According to HSE06, La3SnC2 (I4/mmm, no. 139) has a calculated band gap of 0.00 eV. According to r2SCAN, Ba2PtNiS6 (Fm-3m) has a lattice constant a of 9.488 Å, a density of 5.605 g/cm³, a mean distance to the nearest neighbour of 2.543 Å, a shortest distance from Pt to its first shell of neighbours of 2.415 Å and a longest distance from Pt to its first shell of neighbours of 2.415 Å. At the r2SCAN level, Mo4Co3Ir (Pmm2, no. 25) (at a pressure of 2 GPa) shows a longest distance from Mo to its first shell of neighbours of 2.743 Å and a change in volume of -0.679 %. According to HSE06+D3(BJ), C14H14N4O6 (P-1, no. 2) (remark: doubtful: it includes the strain energy of another functional's geometry) has a formation energy of -0.39 eV per atom. At the SevenNet-l3i5 (machine-learned potential) level, AgNi7 (R-3m, no. 166) shows a bulk modulus of 178 GPa. According to HSE06, AgSn2InTe4 (P2/m) (+1.5% biaxial strain in the (100) plane) has a calculated band gap of 0.00 eV. At the rev-vdW-DF2 level, H4GeNI3 (R3) (remark: doubtful: it relaxed to a cell whose proportions differ from the given one's by over 8%) shows a volume of 23.1 Å³ per atom. At the MACE-MPA-0 (machine-learned potential) level, TiCuNi3Al (Amm2) shows a formation energy of -0.41 eV per atom. According to PET-OMat-S (machine-learned potential), V8Re (I4/mmm, no. 139) has a lowest optical phonon at the zone centre (negative if imaginary) of 126.9 cm⁻¹. At the MACE-MPA-0 (machine-learned potential) level, VMoAlGe3 (Cm, no. 8) shows a shear modulus (Hill average) of 101.3 GPa, a Young's modulus (Hill average) of 246.1 GPa, a Poisson's ratio (Hill average) of 0.214, a longitudinal speed of sound in a polycrystal of 6.232 km/s, a transverse speed of sound in a polycrystal of 3.758 km/s and an elastic Debye temperature of 500.4 K. According to PET-MAD-S 1.6 (machine-learned potential), CsPH (C2/m) has a formation energy of -0.42 eV per atom. According to BEEF-vdW, CZTS (Cu2ZnSnS4) (I-4, no. 82) ((110)-plane biaxial strain: +2.4%) has an energy relative to the unstrained cell of 8.372 meV/atom and a mean in-plane stress, positive in tension of 2.703 GPa.